Simulation summary

SiO2(101) (α-cristobalite, single SiOH: 4.9 nm⁻²), C atom (in C2HO3Ru; bonded to O and Ru; one of 2 alike) of the adsorbed product of the step O-Ru(C5H5)(CO)2* + H2O → O-Ru(OH)(CO)2* + CpH (earlier: RuCpEt(CO)2 binds at O-H and loses Et as C2H6), adsorbate coverage of 0.61 per nm² by r²SCAN ΔSCF on r²SCAN+rVV10 geometries (remark: not checked against measurements; the product may have lower forms) → initial-state part of the C 1s shift (relative to C bonded to O and Ru in gaseous RuCpEt(CO)2) 1.59 eV
clean NiAl(110) slab, C atom (bonded to 3 H and N; one of 4 alike) of intact adsorbed SiMe2(NMe2)2, adsorbate coverage of 1.08 per nm² by r²SCAN ΔSCF on r²SCAN+rVV10 geometries (remark: not checked against measurements) → initial-state part of the C 1s shift (relative to C bonded to 3 H and N in gaseous SiMe2(NMe2)2, after adding the adsorbate-free surface's work function) 2.04 eV
hydroxyl-terminated α-Al2O3(0001) at a bridging OH coverage of 15.3 nm⁻², C atom (in C10H14IrO4; bonded to O and 2 C; C-O 1.28 Å, C-C 1.40 to 1.50 Å; one of 2 alike) of the adsorbed product of the step O-H* + Ir(acac)3 → O-Ir(acac)2* + Hacac, adsorbate coverage of 0.73 per nm² by r²SCAN ΔSCF on r²SCAN+rVV10 geometries (remark: not checked against measurements; the product may have lower forms) → initial-state part of the C 1s shift (relative to C bonded to O and 2 C in gaseous Ir(acac)3) 0.04 eV
clean Ru(0001) surface, C atom (in C14H16Ru; bonded to 2 H and 2 C; one of 2 alike) of reacted Ru(EtCp)2 (split into C14H16Ru (on Ru) and 2 × H (on Ru)), adsorbate coverage of 0.99 per nm² by r²SCAN ΔSCF on r²SCAN+rVV10 geometries (remark: not checked against measurements; other products may be lower) → initial-state part of the C 1s shift (relative to C bonded to 2 H and 2 C in gaseous Ru(EtCp)2, after adding the adsorbate-free surface's work function) 1.67 eV
p(2×1)-O/Mo(110) (0.5 ML, threefold hollow), C atom (in C4H10AlO; bonded to 3 H and C; one of 2 alike) of reacted AlMe2(OiPr) (split into C4H10AlO (on Mo and O) and CH3 (on Mo)), adsorbate coverage of 0.89 per nm² by r²SCAN ΔSCF on r²SCAN+rVV10 geometries (remark: not checked against measurements; other products may be lower) → initial-state part of the C 1s shift (relative to C bonded to 3 H and C in gaseous AlMe2(OiPr), after adding the adsorbate-free surface's work function) 1.43 eV
Si(100)-(2×1), with one OH and one H on each dimer, and every OH on the same side of the row, C atom (in C5H2F6O2; bonded to 3 F and C; one of 2 alike) of reacted hexafluoroacetylacetone (enol) (inserted into a surface Si-Si bond), coverage 0.85 per nm² by r²SCAN ΔSCF on r²SCAN+rVV10 geometries (remark: not checked against measurements; other products may be lower) → initial-state part of the C 1s shift (relative to C bonded to 3 F and C in gaseous Hhfac, 1.34, 1.34, 1.34 and 1.52 Å from its heavy neighbours) -0.95 eV
clean TiN(100) slab, C atom (bonded to 2 H, C and S) of intact adsorbed BuSH, adsorbate coverage of 0.86 per nm² by r²SCAN ΔSCF on r²SCAN+rVV10 geometries (remark: not checked against measurements) → initial-state part of the C 1s shift (relative to C bonded to 2 H, C and S in gaseous BuSH, after adding the adsorbate-free surface's work function) 0.51 eV
bare Rh(111), C atom (in C6H5CoO; bonded to H, 2 C and Co; one of 5 alike) of the adsorbed product of the step CoCp(CO)2 → Co(C5H5)(CO)* + CO*, coverage 1.01 per nm² by r²SCAN ΔSCF on r²SCAN+rVV10 geometries (remark: not checked against measurements; the product may have lower forms) → initial-state part of the C 1s shift (relative to C bonded to H, 2 C and Co in gaseous CoCp(CO)2, after adding the adsorbate-free surface's work function) 0.81 eV
clean Ir(111) surface, C atom (in CH3In; bonded to 3 H and In) of reacted InMe3 (split into CH3In (on Ir) and 2 × CH3 (on Ir)), adsorbate coverage of 0.98 per nm² by r²SCAN ΔSCF on r²SCAN+rVV10 geometries (remark: not checked against measurements; other products may be lower) → initial-state part of the C 1s shift (relative to C bonded to 3 H and In in gaseous InMe3, after adding the adsorbate-free surface's work function) 1.86 eV
SiO2 on the polar faces of 4H-SiC, C atom (bonded to 1 C at 1.30 Å and 2 Si at 1.83 Å; bonded to the added C; 6.1 Å into the 4H-SiC from the interface at the C face (000-1) of 4H-SiC) at interstitial C (charge +1; spin moment 1 μB; 5.3 Å into the 4H-SiC from the interface at the C face (000-1) of 4H-SiC) in a stack by PBEsol ΔSCF on HSE06 geometries (remark: atoms' shifts narrowly missed their lab check; one small model of the interface) → C 1s initial-state shift referenced to the same atom without the defect 1.46 eV
am-InGaZnO4 with a surface OH concentration of 6.9 per nm², C atom (in C10H14InO4; bonded to O and 2 C; one of 4 alike) of the adsorbed product of the step O-H* + In(acac)3 → O-In(acac)2* + Hacac, adsorbate coverage of 0.86 per nm² by r²SCAN ΔSCF on r²SCAN+rVV10 geometries (remark: not checked against measurements; one small patch, and a learned potential made the glass; the surface is metastable, as it has a lower form; the product may have lower forms) → initial-state part of the C 1s shift (relative to C bonded to O and 2 C in gaseous In(acac)3) 0.51 eV
clean RuAl(110) slab, C atom (bonded to 2 H, N and C; one of 2 alike) of intact adsorbed HNEt2, adsorbate coverage of 1.00 per nm² by r²SCAN ΔSCF on r²SCAN+rVV10 geometries (remark: not checked against measurements) → initial-state part of the C 1s shift (relative to C bonded to 2 H, N and C in gaseous HNEt2, after adding the adsorbate-free surface's work function) 1.82 eV